Simulation summary

crystal, case, functional, remark, result
amorphous Ga-Zn oxide (Ga:Zn = 2:1), "O atom (bonded to 2 Ga and 1 Zn; 2.92 Å from the defect) at an O vacancy holding two H (charge 0; as two H on metals; the missing O was bonded to 3 Ga; nearest metals Ga at 1.9 Å, Ga at 2.0 Å, Ga at 2.4 Å, Ga at 3.3 Å and Ga at 3.4 Å)", HSE06 on r2SCAN geometries, such values missed their lab check; a learned potential made the glass, ¹⁷O quadrupole coupling C_Q (eQV_zz/h) 5.59 MHz
amorphous InGaZnO₄ with a low mass density of 4.75 g cm⁻³, "O atom (bonded to 1 Ga and 2 Zn at 1.85 to 2.01 Å), defect-free, quenched sample 8", r2SCAN with semicore states, such values missed their lab check; a learned potential made the glass, ¹⁷O quadrupole coupling C_Q (eQV_zz/h) 5.05 MHz
amorphous 2:1:1 indium-gallium-zinc oxide, "O atom (bonded to 1 In and 2 Zn at 1.92 to 2.05 Å), defect-free, quenched sample 5", r2SCAN with semicore states, "such values missed their lab check; a learned potential made the glass; the sign means little, as η is near 1", ¹⁷O quadrupole coupling C_Q (eQV_zz/h) 4.74 MHz
amorphous 3:1:1 indium-gallium-zinc oxide, "O atom (bonded to 3 In and 1 Zn; 3.65 Å from the defect) at interstitial H (charge +1; as a hydroxyl; nearest metals In at 2.6 Å, In at 2.7 Å, Zn at 2.9 Å, In at 2.9 Å and In at 3.1 Å)", r2SCAN, such values missed their lab check; a learned potential made the glass, ¹⁷O quadrupole coupling C_Q (eQV_zz/h) -2.91 MHz; quadrupolar asymmetry 0.84